Calculated properties

RPBE run on Cl2 adsorbed on bare Co(0001), coverage 1.19 per nm², reacted: split into 2 × Cl (on Co), 1 Cl-Cl bond opened finished: shortest bond length between an Cl atom of the adsorbate and an Co atom of the surface = 2.36 Å
rev-vdW-DF2 run on Si2Cl6 adsorbate on the Co/Si-terminated CoSi(100) facet (remark: some starts fell apart, so it may be short-lived) finished: closest Cl(ads)–Co(surf) contact = 2.28 Å, closest Si(ads)–Co(surf) contact = 2.27 Å, d_max(Cl-Si) within the adsorbate = 2.40 Å, length of the Si–Si bond in the adsorbed state = 2.43 Å